{"compound": "CsAgSiF6", "space_group": "P312", "method": "r2SCAN shifted to the HSE06 gap", "long-wavelength limit of the optical refractive index n∞": 1.40, "ε∞": 1.97, "real part of the complex refractive index at 589 nm": 1.41, "birefringence in the long-wavelength limit": 0.004, "birefringence at a wavelength of 589 nm": 0.004, "Abbe number (νd)": 90}
{"compound": "Hf2ON2", "space_group": "P1", "method": "r2SCAN shifted to the HSE06 gap", "long-wavelength limit of the optical refractive index n∞": 2.48, "ε∞": 6.14, "real part of the complex refractive index at 589 nm": 2.57, "birefringence in the long-wavelength limit": 0.024, "birefringence at a wavelength of 589 nm": 0.028, "Abbe number (νd)": 20}
{"compound": "NH4La(C2O4)2", "space_group": "#14", "method": "r2SCAN+rVV10 shifted to the HSE06 gap", "long-wavelength limit of the optical refractive index n∞": 1.67, "ε∞": 2.80, "real part of the complex refractive index at 589 nm": 1.70, "birefringence in the long-wavelength limit": 0.183, "birefringence at a wavelength of 589 nm": 0.196, "Abbe number (νd)": 47}
{"compound": "LiTlSnF4", "space_group": "#11", "method": "r2SCAN shifted to the HSE06 gap", "long-wavelength limit of the optical refractive index n∞": 1.84, "ε∞": 3.37, "real part of the complex refractive index at 589 nm": 1.90, "birefringence in the long-wavelength limit": 0.120, "birefringence at a wavelength of 589 nm": 0.177, "Abbe number (νd)": 16}
{"compound": "CsK2NpO4", "space_group": "C2/m", "method": "r2SCAN shifted to the HSE06 gap", "long-wavelength limit of the optical refractive index n∞": 1.81, "ε∞": 3.27, "real part of the complex refractive index at 589 nm": 1.86, "birefringence in the long-wavelength limit": 0.170, "birefringence at a wavelength of 589 nm": 0.246, "Abbe number (νd)": 15}
{"compound": "CdCrPa2O8", "space_group": "#82", "method": "r2SCAN shifted to the HSE06 gap", "long-wavelength limit of the optical refractive index n∞": 2.24, "ε∞": 5.02, "real part of the complex refractive index at 589 nm": 2.32, "birefringence in the long-wavelength limit": 0.009, "birefringence at a wavelength of 589 nm": 0.006, "Abbe number (νd)": 21}
{"compound": "Tl3Ce2PrS6", "space_group": "C2/m", "method": "r2SCAN+rVV10 shifted to the HSE06 gap", "long-wavelength limit of the optical refractive index n∞": 2.35, "ε∞": 5.52, "real part of the complex refractive index at 589 nm": 2.45, "birefringence in the long-wavelength limit": 0.001, "birefringence at a wavelength of 589 nm": 0.009, "E_onset (direct absorption, α = 1/μm) [eV]": 2.80}
{"compound": "FeMo6Se8", "space_group": "#1", "method": "r2SCAN shifted to the HSE06 gap", "long-wavelength limit of the optical refractive index n∞": 4.90, "ε∞": 24.0, "real part of the complex refractive index at 589 nm": 4.04, "birefringence in the long-wavelength limit": 0.676, "birefringence at a wavelength of 589 nm": 0.677, "E_onset (direct absorption, α = 1/μm) [eV]": 0.50}
{"compound": "CsLi2AcBi2", "space_group": "#164", "method": "r2SCAN+rVV10 shifted to the HSE06 gap", "long-wavelength limit of the optical refractive index n∞": 3.10, "ε∞": 9.63, "real part of the complex refractive index at 589 nm": 4.21, "birefringence in the long-wavelength limit": 0.084, "birefringence at a wavelength of 589 nm": 1.530, "E_onset (direct absorption, α = 1/μm) [eV]": 1.43}
{"compound": "ZnFeRhO4", "space_group": "Imma", "method": "r2SCAN+U shifted to the HSE06 gap", "long-wavelength limit of the optical refractive index n∞": 2.33, "ε∞": 5.43, "real part of the complex refractive index at 589 nm": 2.48, "birefringence in the long-wavelength limit": 0.056, "birefringence at a wavelength of 589 nm": 0.051, "E_onset (direct absorption, α = 1/μm) [eV]": 2.59}
{"compound": "BaZnCo2F8", "space_group": "#2", "method": "r2SCAN+U shifted to the HSE06 gap", "long-wavelength limit of the optical refractive index n∞": 1.52, "ε∞": 2.32, "real part of the complex refractive index at 589 nm": 1.53, "birefringence in the long-wavelength limit": 0.036, "birefringence at a wavelength of 589 nm": 0.038, "Abbe number (νd)": 65}
{"compound": "BaYFe2O5", "space_group": "#123", "method": "r2SCAN+U shifted to the HSE06 gap", "long-wavelength limit of the optical refractive index n∞": 2.57, "ε∞": 6.63, "birefringence in the long-wavelength limit": 0.927, "birefringence at a wavelength of 589 nm": 1.312, "E_onset (direct absorption, α = 1/μm) [eV]": 1.65, "calculated absorption onset energy minus bandgap [eV]": 0.03}
{"compound": "NaErO2", "space_group": "#15", "method": "r2SCAN shifted to the HSE06 gap", "long-wavelength limit of the optical refractive index n∞": 1.81, "ε∞": 3.28, "real part of the complex refractive index at 589 nm": 1.84, "birefringence in the long-wavelength limit": 0.051, "birefringence at a wavelength of 589 nm": 0.054, "Abbe number (νd)": 43}
{"compound": "Na2LiGaI4", "space_group": "#10", "method": "r2SCAN+rVV10 shifted to the HSE06 gap", "long-wavelength limit of the optical refractive index n∞": 2.10, "ε∞": 4.40, "real part of the complex refractive index at 589 nm": 2.20, "birefringence in the long-wavelength limit": 0.031, "birefringence at a wavelength of 589 nm": 0.040, "Abbe number (νd)": 15}
{"compound": "C6H9ClN4O5", "space_group": "#2", "method": "r2SCAN+rVV10 shifted to the HSE06 gap", "long-wavelength limit of the optical refractive index n∞": 1.71, "ε∞": 2.93, "real part of the complex refractive index at 589 nm": 1.74, "birefringence in the long-wavelength limit": 0.304, "birefringence at a wavelength of 589 nm": 0.334, "Abbe number (νd)": 32}
{"compound": "LiAg4Cl5", "space_group": "#156", "method": "r2SCAN+rVV10 shifted to the HSE06 gap", "long-wavelength limit of the optical refractive index n∞": 1.84, "ε∞": 3.38, "real part of the complex refractive index at 589 nm": 1.89, "birefringence in the long-wavelength limit": 0.088, "birefringence at a wavelength of 589 nm": 0.109, "E_onset (direct absorption, α = 1/μm) [eV]": 2.75}
{"compound": "Tl2Cu2MnBr6", "space_group": "C2/m", "method": "r2SCAN+U+rVV10 shifted to the HSE06 gap", "long-wavelength limit of the optical refractive index n∞": 2.11, "ε∞": 4.46, "real part of the complex refractive index at 589 nm": 2.20, "birefringence in the long-wavelength limit": 0.037, "birefringence at a wavelength of 589 nm": 0.040, "Abbe number (νd)": 17}
{"compound": "Rb3TlO2", "space_group": "Pmmn", "method": "r2SCAN+rVV10 shifted to the HSE06 gap", "long-wavelength limit of the optical refractive index n∞": 2.01, "ε∞": 4.04, "real part of the complex refractive index at 589 nm": 1.86, "birefringence in the long-wavelength limit": 0.054, "birefringence at a wavelength of 589 nm": 0.956, "E_onset (direct absorption, α = 1/μm) [eV]": 1.71}
{"compound": "NaSrIrH6", "space_group": "#216", "method": "r2SCAN shifted to the HSE06 gap + SOC", "long-wavelength limit of the optical refractive index n∞": 1.90, "ε∞": 3.59, "real part of the complex refractive index at 589 nm": 1.94, "Abbe number (νd)": 32, "E_onset (direct absorption, α = 1/μm) [eV]": 5.17, "calculated absorption onset energy minus bandgap [eV]": 0.74}
{"compound": "Fr2MnV2O6Br2", "space_group": "#35", "method": "r2SCAN+U shifted to the HSE06 gap", "long-wavelength limit of the optical refractive index n∞": 1.87, "ε∞": 3.48, "real part of the complex refractive index at 589 nm": 1.92, "birefringence in the long-wavelength limit": 0.075, "birefringence at a wavelength of 589 nm": 0.091, "Abbe number (νd)": 20}
{"compound": "Li3VSe4", "space_group": "P-43m", "method": "r2SCAN+rVV10 shifted to the HSE06 gap", "long-wavelength limit of the optical refractive index n∞": 2.14, "ε∞": 4.56, "real part of the complex refractive index at 589 nm": 2.34, "E_onset (direct absorption, α = 1/μm) [eV]": 2.97, "calculated absorption onset energy minus bandgap [eV]": 0.52, "E_onset (direct absorption, α = 10/μm) [eV]": 3.00}
{"compound": "C12H8F2N2", "space_group": "#14", "method": "r2SCAN+rVV10 shifted to the HSE06 gap", "long-wavelength limit of the optical refractive index n∞": 1.90, "ε∞": 3.62, "real part of the complex refractive index at 589 nm": 2.03, "birefringence in the long-wavelength limit": 0.598, "birefringence at a wavelength of 589 nm": 0.773, "Abbe number (νd)": 7.6}
{"compound": "C4H8F4MoN2O4Zn", "space_group": "#152", "method": "r2SCAN+rVV10 shifted to the HSE06 gap", "long-wavelength limit of the optical refractive index n∞": 1.71, "ε∞": 2.91, "real part of the complex refractive index at 589 nm": 1.73, "birefringence in the long-wavelength limit": 0.048, "birefringence at a wavelength of 589 nm": 0.057, "Abbe number (νd)": 33}
{"compound": "C17H17N3OS", "space_group": "#2", "method": "r2SCAN+rVV10 shifted to the HSE06 gap", "long-wavelength limit of the optical refractive index n∞": 1.91, "ε∞": 3.66, "real part of the complex refractive index at 589 nm": 2.06, "birefringence in the long-wavelength limit": 0.539, "birefringence at a wavelength of 589 nm": 0.793, "E_onset (direct absorption, α = 1/μm) [eV]": 3.00}
{"compound": "RbNa2SbO4", "space_group": "#121", "method": "r2SCAN shifted to the HSE06 gap", "long-wavelength limit of the optical refractive index n∞": 1.66, "ε∞": 2.75, "real part of the complex refractive index at 589 nm": 1.69, "birefringence in the long-wavelength limit": 0.008, "birefringence at a wavelength of 589 nm": 0.010, "Abbe number (νd)": 31}
{"compound": "Li4Ce3YSe8", "space_group": "#166", "method": "r2SCAN shifted to the HSE06 gap", "long-wavelength limit of the optical refractive index n∞": 2.29, "ε∞": 5.25, "real part of the complex refractive index at 589 nm": 2.40, "birefringence in the long-wavelength limit": 0.094, "birefringence at a wavelength of 589 nm": 0.121, "E_onset (direct absorption, α = 1/μm) [eV]": 2.52}
{"compound": "Ba2TaMoO6", "space_group": "#225", "method": "r2SCAN+U shifted to the HSE06 gap", "long-wavelength limit of the optical refractive index n∞": 2.33, "ε∞": 5.43, "real part of the complex refractive index at 589 nm": 2.50, "E_onset (direct absorption, α = 1/μm) [eV]": 2.94, "calculated absorption onset energy minus bandgap [eV]": 1.36, "E_onset (direct absorption, α = 10/μm) [eV]": 3.04}
{"compound": "C9H9N3O5", "space_group": "#4", "method": "r2SCAN+rVV10 shifted to the HSE06 gap", "long-wavelength limit of the optical refractive index n∞": 1.82, "ε∞": 3.31, "real part of the complex refractive index at 589 nm": 1.89, "birefringence in the long-wavelength limit": 0.331, "birefringence at a wavelength of 589 nm": 0.384, "Abbe number (νd)": 13}
{"compound": "Al(SH)Se", "space_group": "#8", "method": "r2SCAN+rVV10 shifted to the HSE06 gap", "long-wavelength limit of the optical refractive index n∞": 2.14, "ε∞": 4.56, "real part of the complex refractive index at 589 nm": 2.21, "birefringence in the long-wavelength limit": 0.084, "birefringence at a wavelength of 589 nm": 0.091, "Abbe number (νd)": 21}
{"compound": "BaY2S4", "space_group": "#63", "method": "r2SCAN+rVV10 shifted to the HSE06 gap", "long-wavelength limit of the optical refractive index n∞": 2.34, "ε∞": 5.48, "real part of the complex refractive index at 589 nm": 2.47, "birefringence in the long-wavelength limit": 0.023, "birefringence at a wavelength of 589 nm": 0.031, "E_onset (direct absorption, α = 1/μm) [eV]": 2.96}
{"compound": "TlBC4N4", "space_group": "I41/a", "method": "r2SCAN shifted to the HSE06 gap", "long-wavelength limit of the optical refractive index n∞": 1.71, "ε∞": 2.91, "real part of the complex refractive index at 589 nm": 1.74, "birefringence in the long-wavelength limit": 0.020, "birefringence at a wavelength of 589 nm": 0.021, "Abbe number (νd)": 34}
{"compound": "C6H11NO", "space_group": "#15", "method": "r2SCAN+rVV10 shifted to the HSE06 gap", "long-wavelength limit of the optical refractive index n∞": 1.59, "ε∞": 2.53, "real part of the complex refractive index at 589 nm": 1.61, "birefringence in the long-wavelength limit": 0.084, "birefringence at a wavelength of 589 nm": 0.090, "Abbe number (νd)": 57}